Simulation summary

Within LAK, the neutral V_Ir defect in IrMg2Si2 (#127) (40 atoms per supercell) is found to have a density of states within about 0.4 eV of the Fermi energy of 0.185 states/eV per atom.
Within GGA-PBEsol, ZnMgS2 (#122) is found to have a computed largest eigenvalue gap in the neighborhood of the Fermi level of 2.682 eV and a computed highest occupied to lowest unoccupied eigenvalue gap of 2.682 eV.
ilmenite NiTiO3 (R-3) was studied in BEEF-vdW, where its max. atomic spin moment ms equals 1.545 Bohr magnetons. In experiments on NiTiO3 (R-3), the ordered moment is 2.2 μB (trigonal, for Ni, 4.2 K).
Within HSE, the Ta_Ti defect in TiCa4N4 (#2) (1 out of 4) (remark: doubtful: the moment doesn't fit the electron count, so bands are partly filled on this k-mesh) is found to have a computed largest eigenvalue gap in the neighborhood of the Fermi level of 2.021 eV, a computed highest occupied to lowest unoccupied eigenvalue gap of 0.000 eV, a total spin moment per cell of 0.750 Bohr magnetons and a max. atomic spin moment ms of 0.021 Bohr magnetons.
ZnMg5O6 (#115) was studied in r²SCAN, where its computed band-gap energy equals 2.8 eV.
The S_Te defect in Sc7Te (#63) (1 out of 4) was studied in HSE (remark: doubtful: it includes the strain energy of another functional's geometry), where its substitution energy E_sub equals -0.8 eV.
SnAu2BaSeS3 (#1) was studied in r²SCAN, where its conduction-band effective mass equals 0.41 m_e.
A (10-10) slab of Cu2V (#191) (thickness t = 7.2 Å) was studied in HSE, where its computed band-gap energy equals 0.0 eV.